Computed values

rev-vdW-DF2 run on Mo_5 cluster on α-cristobalite SiO₂(101) (2.4 OSiMe3/nm², 2.4 OH/nm²), lowest-lying isomer found, unreacted with the support (remark: the same calculation in r2SCAN+rVV10 missed its lab check; an atom lies within the surface; may include a change of the surface itself; rests on an intact structure that is metastable against reacting with the surface) finished: Eb/n relative to isolated adatoms (positive = attractive) = 3.19 eV, E_(N−1) + E1 − EN (adsorbed clusters and isolated adatom) = 4.46 eV
PBEsol run on a 6-atom Ir cluster on bare RuAl(110), lowest form found, unreacted with the surface (remark: the same calculation in r2SCAN+rVV10 missed its lab check; a larger cell may hold a lower, longer shape) finished: Eb/n relative to isolated adatoms (positive = attractive) = 0.70 eV, E_(N−1) + E1 − EN (adsorbed clusters and isolated adatom) = 1.18 eV, formation energy per atom with respect to bulk metal = 0.79 eV, cluster binding energy per atom with respect to atoms in vacuum (> 0 if bound) = 7.59 eV, energy to split into supported clusters of 4 and 2 atoms = 1.34 eV, energy to split into supported clusters of 3 and 3 atoms = 1.43 eV
HSE06+D3(BJ)//r²SCAN+rVV10 run on Ag4 cluster adsorbed on the clean (-111) surface of monoclinic HfO₂, lowest-lying isomer found, unreacted with the support (remark: the same calculation in r2SCAN+rVV10 missed its lab check) finished: Eb/n relative to isolated adatoms (positive = attractive) = 1.00 eV, cluster binding energy per atom with respect to atoms in vacuum (> 0 if bound) = 1.81 eV, energy to split into supported clusters of 2 and 2 atoms = 0.53 eV
r²SCAN+rVV10 run on 5-atom Pt cluster on a free-standing MoS₂ monolayer with 1/16 of the top-layer S atoms removed, lowest-lying isomer found, unreacted with the support (remark: this method missed its lab check; each separated part has a vacancy of its own) finished: Eb/n relative to isolated adatoms (positive = attractive) = -1.14 eV, E_(N−1) + E1 − EN (adsorbed clusters and isolated adatom) = -1.09 eV, energy to split into supported clusters of 3 and 2 atoms = 0.19 eV
PBEsol run on Al2 cluster on Mo(110), lowest-lying isomer found, unreacted with the support (remark: the same calculation in r2SCAN+rVV10 missed its lab check) finished: Eb/n relative to isolated adatoms (positive = attractive) = 0.17 eV, E_(N−1) + E1 − EN (adsorbed clusters and isolated adatom) = 0.35 eV, formation energy per atom with respect to bulk metal = -0.58 eV, cluster binding energy per atom with respect to atoms in vacuum (> 0 if bound) = 4.39 eV
PBEsol run on Ir6 cluster on Ta(110), lowest-lying isomer found, unreacted with the support (remark: the same calculation in r2SCAN+rVV10 missed its lab check) finished: Eb/n relative to isolated adatoms (positive = attractive) = -0.05 eV, E_(N−1) + E1 − EN (adsorbed clusters and isolated adatom) = 0.00 eV, formation energy per atom with respect to bulk metal = -0.53 eV, cluster binding energy per atom with respect to atoms in vacuum (> 0 if bound) = 8.90 eV, energy to split into supported clusters of 4 and 2 atoms = 0.25 eV, energy to split into supported clusters of 3 and 3 atoms = 0.28 eV
PBEsol run on supported Al_2 cluster on 1L PtSe₂ (1T polytype), lowest-lying isomer found, unreacted with the support (remark: the same calculation in r2SCAN+rVV10 missed its lab check; rests on an intact structure that is metastable against reacting with the surface) finished: Eb/n relative to isolated adatoms (positive = attractive) = 0.09 eV, E_(N−1) + E1 − EN (adsorbed clusters and isolated adatom) = 0.17 eV, formation energy per atom with respect to bulk metal = 1.47 eV, cluster binding energy per atom with respect to atoms in vacuum (> 0 if bound) = 2.34 eV
r²SCAN+rVV10 run on graphene-supported Ti_4 cluster, lowest-lying isomer found, unreacted with the support (remark: this method missed its lab check) finished: Eb/n relative to isolated adatoms (positive = attractive) = 1.29 eV, E_(N−1) + E1 − EN (adsorbed clusters and isolated adatom) = 1.80 eV, formation energy per atom with respect to bulk metal = 2.11 eV, cluster binding energy per atom with respect to atoms in vacuum (> 0 if bound) = 2.76 eV, energy to split into supported clusters of 2 and 2 atoms = 2.16 eV
RPBE run on 5-atom Ti cluster on bare TiN(111), ending in Ti, lowest-lying isomer found, unreacted with the support (remark: the same calculation in r2SCAN+rVV10 missed its lab check; the program warned about an electronic state; the slab's magnetism may be an artefact) finished: Eb/n relative to isolated adatoms (positive = attractive) = 0.37 eV, E_(N−1) + E1 − EN (adsorbed clusters and isolated adatom) = 0.51 eV
r²SCAN+rVV10 run on Rh 3-mer on Si(111) with a complete CH₃ termination of one CH₃ on every top Si atom, lowest-lying isomer found, unreacted with the support (remark: this method missed its lab check; may include a change of the surface itself; an atom lies within the surface; includes the cost of raising sunken adatoms to the surface) finished: Eb/n relative to isolated adatoms (positive = attractive) = -2.21 eV
PBEsol run on Pd_5 supported on single-layer h-BN, lowest-lying isomer found, unreacted with the support (remark: the same calculation in r2SCAN+rVV10 missed its lab check; a much lower form may have been missed; the program warned about an electronic state; a cluster changed between flat and heaped in this method; the flat form may be barely stable, or a saddle) finished: Eb/n relative to isolated adatoms (positive = attractive) = 1.09 eV, E_(N−1) + E1 − EN (adsorbed clusters and isolated adatom) = 1.40 eV, formation energy per atom with respect to bulk metal = 2.00 eV, cluster binding energy per atom with respect to atoms in vacuum (> 0 if bound) = 2.44 eV, energy to split into supported clusters of 3 and 2 atoms = 3.10 eV
r²SCAN+rVV10 run on a 6-atom Mo cluster on bare α-Al2O3(0001), lowest form found, unreacted with the surface (remark: this method missed its lab check) finished: Eb/n relative to isolated adatoms (positive = attractive) = 2.37 eV, E_(N−1) + E1 − EN (adsorbed clusters and isolated adatom) = 3.04 eV, formation energy per atom with respect to bulk metal = 2.33 eV, cluster binding energy per atom with respect to atoms in vacuum (> 0 if bound) = 3.65 eV, energy to split into supported clusters of 4 and 2 atoms = 3.40 eV, energy to split into supported clusters of 3 and 3 atoms = 3.49 eV
RPBE run on Re4 cluster on W(110), lowest-lying isomer found, unreacted with the support (remark: the same calculation in r2SCAN+rVV10 missed its lab check) finished: Eb/n relative to isolated adatoms (positive = attractive) = 0.08 eV, E_(N−1) + E1 − EN (adsorbed clusters and isolated adatom) = 0.25 eV, formation energy per atom with respect to bulk metal = 0.72 eV, cluster binding energy per atom with respect to atoms in vacuum (> 0 if bound) = 6.33 eV, energy to split into supported clusters of 2 and 2 atoms = 0.68 eV
PBEsol run on cluster of 5 Ir atoms on the bare MgO(100) surface, lowest-lying isomer found, unreacted with the support (remark: the same calculation in r2SCAN+rVV10 missed its lab check; a larger cell may hold a lower, longer shape; the program warned about an electronic state) finished: Eb/n relative to isolated adatoms (positive = attractive) = 2.88 eV, E_(N−1) + E1 − EN (adsorbed clusters and isolated adatom) = 3.78 eV, formation energy per atom with respect to bulk metal = 3.08 eV, cluster binding energy per atom with respect to atoms in vacuum (> 0 if bound) = 5.29 eV, energy to split into supported clusters of 3 and 2 atoms = 4.99 eV
PBEsol run on supported W_4 cluster on θ-TaN(0001) terminated by a complete NH layer at the next N positions, lowest-lying isomer found, unreacted with the support (remark: the same calculation in r2SCAN+rVV10 missed its lab check; rests on an intact structure that is metastable against reacting with the surface; an idealized termination) finished: Eb/n relative to isolated adatoms (positive = attractive) = 1.08 eV, E_(N−1) + E1 − EN (adsorbed clusters and isolated adatom) = 1.89 eV, formation energy per atom with respect to bulk metal = 2.98 eV, cluster binding energy per atom with respect to atoms in vacuum (> 0 if bound) = 6.16 eV, energy to split into supported clusters of 2 and 2 atoms = 2.98 eV
rev-vdW-DF2 run on a 3-atom Ir cluster on monolayer 1T-SnS2, lowest form found, including any reaction with the surface (remark: the same calculation in r2SCAN+rVV10 missed its lab check; it reacts with the surface, and a lower structure may well be missing) finished: Eb/n relative to isolated adatoms (positive = attractive) = 0.77 eV, formation energy per atom with respect to bulk metal = 0.77 eV, cluster binding energy per atom with respect to atoms in vacuum (> 0 if bound) = 6.94 eV